| formula | symmetry | system | method | remark | result |
|---|---|---|---|---|---|
| amorphous In-Ga-Zn-O (In:Ga:Zn = 10:1:1) | - | O atom (bonded to 3 In; to 4 In without the defect; 2.97 Å from the defect) at interstitial H (charge +1; as a hydroxyl; nearest metals In at 2.6 Å, In at 2.6 Å, Zn at 2.7 Å, In at 2.8 Å and In at 3.3 Å) | HSE06 on r2SCAN geometries | such values missed their lab check; a learned potential made the glass | ¹⁷O QCC (C_Q) 5.19 MHz |
| SiCl2N(CH3)2* → SiClN(CH3)2* + Cl* on the Ni/Si-terminated NiSi(010) surface (lattice parameters b < a < c) | - | - | harmonic transition-state theory on RPBE//rev-vdW-DF2 | the barrier may be too low, as DFT didn't follow the whole path | log10 of the rate constant of the forward reaction in s⁻¹ at 200 °C 8.2; log10 of the rate constant of the forward reaction in s⁻¹ at 300 °C 8.9; log10 of the rate constant of the forward reaction in s⁻¹ at 400 °C 9.4; log10 of the site-normalized backward rate constant in s⁻¹ at unit coverages, 300 °C 1.6 |
| the reaction (CH3)3CNH2* → (CH3)3CNH* + H* on Al-terminated Al3Ta(110) precovered with 17.2 Al per nm² | - | 1.4 nm² cell | harmonic transition-state theory on r2SCAN+rVV10//rev-vdW-DF2 | the same calculation in rev-vdW-DF2 missed its lab check on clean surfaces' barriers | log10 of the rate constant of the forward reaction in s⁻¹ at 200 °C 3.0; log10 of the rate constant of the forward reaction in s⁻¹ at 300 °C 4.8; log10 of the rate constant of the forward reaction in s⁻¹ at 400 °C 6.1; log10 of the site-normalized backward rate constant in s⁻¹ at unit coverages, 300 °C -1.5; base-10 logarithm of the reactive sticking coefficient at 300 °C -4.1 |
| amorphous InGaZnO4 with 6.9 OH per nm² | - | band of the Ga-O stretch of OH bonded to Ga and Hf (mixed with the Hf-O stretch of OH bonded to Ga and Hf; one mode per cell) at the reacting site after the step O-HfCl3* + H2O → O-HfCl2(OH)* + HCl (earlier: HfCl4 binds at O-H and loses Cl as HCl), 1.2 nm² cell | DFT (PBEsol) | such values missed their lab check in r2SCAN+rVV10; one small patch, and a learned potential made the glass; other bonds also changed, which the equation doesn't show; the product may have lower forms; less sure, as it couples to atoms that were held | harmonic vibrational frequency 454 cm-1 |
| amorphous Ga-Zn oxide (Ga:Zn = 1:2) | - | O atom (bonded to 2 Ga and 1 Zn; 3.99 Å from the defect) at interstitial H (charge -1; as H on metal; nearest metals Zn at 1.6 Å, Zn at 1.8 Å, Ga at 3.2 Å, Ga at 3.4 Å and Zn at 3.5 Å) | r2SCAN meta-GGA | such values missed their lab check; a learned potential made the glass; usually not the lowest form at this charge; includes a lasting rearrangement of the glass | ¹⁷O QCC (C_Q) 6.24 MHz; asymmetry parameter of the nuclear quadrupole interaction 0.48 |
| monoclinic ZrO2 | P2_1/c | Cu_{Zr}, total spin moment of 1 μB in the -2 charge state and 0 μB in the -3 charge state | DD-r2SCAN | the host also self-traps holes; such values missed their lab check | photon energy of vertical emission on hole capture at charge -3, if radiative 3.59 eV; vertical hole photoionization energy of the defect in charge state -2 5.80 eV |
| Re at the Cu(111)/TaN(0001) coincidence interface with Ta-terminated WC-type TaN | - | 0.66 nm² of interface per solute atom, surface cell ratio 4:3, relative rotation 30°, residual TaN strain -0.6% / -0.6% | r2SCAN meta-GGA | this method missed its lab check; an idealized interface, with no sites tried inside the TaN; the host has moments that may be an artifact; the conductor would break within itself first | free-surface minus interface segregation energy per solute atom (Rice-Wang, negative = embrittling), with the solute on the TaN fracture surface 0.32 eV; change in work of separation per unit area, solute on the TaN fracture surface 0.08 J m-2 |
| amorphous In-Ga-Zn-O (In:Ga:Zn = 2:1:2) | - | O atom (bonded to 2 Ga and 2 Zn; to 1 In, 1 Ga and 2 Zn without the defect; 2.49 Å from the defect) at an O vacancy (charge 0; the missing O was bonded to 2 Ga and 1 Zn; nearest metals Ga at 1.3 Å, Zn at 1.9 Å, Ga at 2.7 Å, Zn at 2.8 Å and In at 3.4 Å) | r2SCAN meta-GGA | not checked against measurements; a learned potential made the glass; includes a lasting rearrangement of the glass; with the core hole its sign may differ | O 1s binding energy shift without final-state effects, relative to the O average in the defect-free film 0.57 eV; initial-state O 1s core-level binding energy shift relative to the same atom in the defect-free structure 0.36 eV |
| amorphous SiO2 with 4.1 OH per nm² | - | band of the bend of OH bonded to Si (mixed with the Si-O stretch of OH bonded to Si; motion of the slab's own bonds; the 3rd highest in wavenumber of 3 such; 2 modes per cell) at the reacting site before the step O-H* + SiMe3(OMe) → O-SiMe2(OMe)* + CH4, 1.5 nm² cell | r2SCAN+rVV10 | such values missed their lab check in r2SCAN+rVV10; one small patch, and a learned potential made the glass | ω_harm (lowest mode of the band) 848 cm-1; position of the band's highest-lying mode in the harmonic approximation 878 cm-1; ν̃_harm (E ⊥ surface) 854 cm-1; harmonic vibrational frequency (E ∥ surface) 864 cm-1 |
| bixbyite In2O3 | Ia-3 | Li_{In}, C2-symmetry In site, charge +1, N↑ − N↓ = 1, free carriers not scattering phonons, 1e20 cm⁻³ defects | r2SCAN + T-matrix and Boltzmann transport | this method missed its lab check on dopants that give free carriers; the defect's scattering is probably a little low; leaves out scattering by the defect's spin or reorientation; rough, as an atom is too loosely held to be harmonic | κ_L (300 K, defect IFC perturbation only) 8.95 W/m-K |
| AlH(CH3) adsorbed on Al/Ni-terminated NiAl(110) precovered with 1.2 iPr-amd per nm² | - | 1.64 nm² cell, iPr-amd: N,N'-diisopropylacetamidinate | rev-vdW-DF2 | this method missed its lab check on clean surfaces | formation energy with respect to solid Al and gas-phase CH4 -0.57 eV |
| Ru2Al3 | I4/mmm | lithium diffusing by the vacancy mechanism, occupying the Ru lattice site, associated with a missing Ru atom | optB86b-vdW on r2SCAN geometries | not checked against measurements; an upper bound; activation energies built on it missed their lab check | E_m in the (001) plane 3.14 eV; upper bound on the migration barrier for three-dimensional diffusion 5.71 eV; E_saddle,max (solute hops) − E_min (solute–vacancy pair) 1.67 eV |